Calculated properties

Q: What does PET-MAD-S 1.6 (machine-learned potential) give for Cs4Li4Te3Se [No. 107]?
A: The c44 is 7.63 GPa, the polycrystalline Poisson's ratio ν (Hill average) is 0.249, the longitudinal sound velocity vl (polycrystalline) is 2.713 km s⁻¹, the S-wave velocity of the polycrystalline material is 1.569 km s⁻¹ and the θD from elastic constants is 160.7 K.

Task: estimate the GGA-PBEsol result for LiIrAs2O6 [R3].
Answer: c44 21.81 GPa, maximum zone-centre phonon frequency ω_max of the modelled cell 636.8 cm-1, polycrystalline Poisson's ratio ν (Hill average) 0.143, longitudinal sound velocity vl (polycrystalline) 3.671 km s⁻¹, S-wave velocity of the polycrystalline material 2.370 km s⁻¹ and θD from elastic constants 339.6 K

Task: estimate the SevenNet-l3i5 (machine-learned potential) result for HfGeS4 [No. 88].
Answer: c44 26.92 GPa, polycrystalline Poisson's ratio ν (Hill average) 0.351, longitudinal sound velocity vl (polycrystalline) 5.040 km s⁻¹, S-wave velocity of the polycrystalline material 2.413 km s⁻¹ and θD from elastic constants 299.0 K

Task: estimate the PET-OMAD-S (machine-learned potential) result for Ta2W2Nb [No. 107].
Answer: c44 51.69 GPa, polycrystalline Poisson's ratio ν (Hill average) 0.381, longitudinal sound velocity vl (polycrystalline) 4.146 km s⁻¹, S-wave velocity of the polycrystalline material 1.821 km s⁻¹ and θD from elastic constants 239.2 K

Q: What does SevenNet-0 (machine-learned potential) give for Ti4CuGaC2 [P-6m2] (remark: doubtful: the cell is unstable against strain in DFT)?
A: The c44 is 63.86 GPa, the polycrystalline Poisson's ratio ν (Hill average) is 0.288, the longitudinal sound velocity vl (polycrystalline) is 6.327 km s⁻¹, the S-wave velocity of the polycrystalline material is 3.450 km s⁻¹ and the θD from elastic constants is 482.4 K.

Q: What does GGA-PBEsol give for NbRuNiAl [No. 216]?
A: The c44 is 94.94 GPa and the polycrystalline Poisson's ratio ν (Hill average) is 0.422.

Task: estimate the PET-OMAD-S (machine-learned potential) result for ordered Ge0.75Sn0.25 [No. 160].
Answer: c44 25.60 GPa, polycrystalline Poisson's ratio ν (Hill average) 0.278, empirically predicted hardness HV 4.272 GPa, longitudinal sound velocity vl (polycrystalline) 4.116 km s⁻¹, S-wave velocity of the polycrystalline material 2.281 km s⁻¹ and θD from elastic constants 256.4 K

Q: What does PET-OMat-S (machine-learned potential) give for CuZrSn [P63mc]?
A: The c44 is 73.92 GPa, the polycrystalline Poisson's ratio ν (Hill average) is 0.250, the longitudinal sound velocity vl (polycrystalline) is 4.801 km s⁻¹, the S-wave velocity of the polycrystalline material is 2.773 km s⁻¹ and the θD from elastic constants is 343.2 K.

Task: estimate the r²SCAN result for CoPdNi2N [No. 123] (remark: not the ground state; doubtful).
Answer: c44 54.47 GPa, maximum zone-centre phonon frequency ω_max of the modelled cell 640.1 cm-1, polycrystalline Poisson's ratio ν (Hill average) 0.362, longitudinal sound velocity vl (polycrystalline) 5.761 km s⁻¹, S-wave velocity of the polycrystalline material 2.682 km s⁻¹ and θD from elastic constants 407.0 K

Task: estimate the PET-OMAD-S (machine-learned potential) result for Na2Li2SrP2 [No. 166].
Answer: c44 26.42 GPa, polycrystalline Poisson's ratio ν (Hill average) 0.185, longitudinal sound velocity vl (polycrystalline) 5.437 km s⁻¹, S-wave velocity of the polycrystalline material 3.379 km s⁻¹ and θD from elastic constants 405.3 K

Q: What does MACE-MPA-0 (machine-learned potential) give for Ti5Ru3 [No. 123]?
A: The c44 is 64.83 GPa, the polycrystalline Poisson's ratio ν (Hill average) is 0.308, the longitudinal sound velocity vl (polycrystalline) is 6.316 km s⁻¹, the S-wave velocity of the polycrystalline material is 3.325 km s⁻¹ and the θD from elastic constants is 449.1 K.

Q: What does HSE give for SrCa2SnO [P4/mmm]?
A: The c44 is 45.38 GPa, the polycrystalline Poisson's ratio ν (Hill average) is 0.174, the longitudinal sound velocity vl (polycrystalline) is 5.253 km s⁻¹, the S-wave velocity of the polycrystalline material is 3.301 km s⁻¹ and the θD from elastic constants is 374.3 K.

Task: estimate the GGA-PBEsol result for CdHgZnSe3 [P3m1].
Answer: c44 15.35 GPa, polycrystalline Poisson's ratio ν (Hill average) 0.358, longitudinal sound velocity vl (polycrystalline) 3.475 km s⁻¹, S-wave velocity of the polycrystalline material 1.635 km s⁻¹ and θD from elastic constants 184.0 K

Q: What does PET-OMAD-S (machine-learned potential) give for AgAlGeO4 [I-4]?
A: The c44 is 28.76 GPa, the polycrystalline Poisson's ratio ν (Hill average) is 0.355, the longitudinal sound velocity vl (polycrystalline) is 4.876 km s⁻¹, the S-wave velocity of the polycrystalline material is 2.313 km s⁻¹ and the θD from elastic constants is 320.1 K.

Q: What does PET-MAD-S 1.6 (machine-learned potential) give for AgBiF4 [I41/amd]?
A: The c44 is 25.65 GPa, the polycrystalline Poisson's ratio ν (Hill average) is 0.360, the longitudinal sound velocity vl (polycrystalline) is 4.025 km s⁻¹, the S-wave velocity of the polycrystalline material is 1.882 km s⁻¹ and the θD from elastic constants is 255.1 K.

Task: estimate the PET-MAD-S 1.6 (machine-learned potential) result for InGa6Sb5As2 [No. 160].
Answer: c44 26.95 GPa, polycrystalline Poisson's ratio ν (Hill average) 0.256, empirically predicted hardness HV 4.559 GPa, longitudinal sound velocity vl (polycrystalline) 4.100 km s⁻¹, S-wave velocity of the polycrystalline material 2.347 km s⁻¹ and θD from elastic constants 255.8 K